First-principles data

When Pd5P [Cmme] is calculated with DFT-HSE06 (remark: doubtful: it includes the strain energy of another functional's geometry), the heat of formation is -0.24 eV atom⁻¹.
We ran DFT-PBEsol on Pd<sub>6</sub>In<sub>2</sub>SnSb [P-6m2] and found that its heat of formation is -0.43 eV atom⁻¹.
When Ga<sub>2</sub>ZnN [Cmcm] is calculated with DFT-PBEsol, the heat of formation is 0.10 eV atom⁻¹.
We ran DFT-r2SCAN on Mg<sub>3</sub>Y<sub>2</sub>O<sub>6</sub> [R3m] and found that its heat of formation is -3.23 eV atom⁻¹.
When RuPt<sub>4</sub>Ni<sub>3</sub>Si<sub>4</sub> [Pm] is calculated with SevenNet-0 (machine-learned potential), the heat of formation is -0.64 eV atom⁻¹.
We ran DFT-r2SCAN on Cd<sub>2</sub>SnS<sub>3</sub> [P-3m1] and found that its heat of formation is -0.60 eV atom⁻¹.
We ran PET-OMat-S (machine-learned potential) on CaZr<sub>4</sub>N<sub>5</sub> [I4/m] and found that its heat of formation is -1.71 eV atom⁻¹.
We ran MS2 on KAuSe [Cmcm] (remark: doubtful: it includes the strain energy of another functional's geometry) and found that its heat of formation is -0.68 eV atom⁻¹.
When Sn2TeO5 [P-421c] is calculated with DFT (LDA) (remark: doubtful: it includes the strain energy of another functional's geometry), the heat of formation is -1.29 eV atom⁻¹.
We ran DFT-PBEsol on Sc<sub>4</sub>In<sub>2</sub>BN<sub>7</sub> [I4mm] and found that its heat of formation is -0.90 eV atom⁻¹.
When Bi2InGaC2O2 [P3m1] is calculated with SevenNet-0+D3(BJ) (machine-learned potential), the heat of formation is 0.05 eV atom⁻¹.
When ZnInGaSe2Te2 [C2] is calculated with DFT (LDA) (remark: doubtful: it includes the strain energy of another functional's geometry), the heat of formation is -0.44 eV atom⁻¹.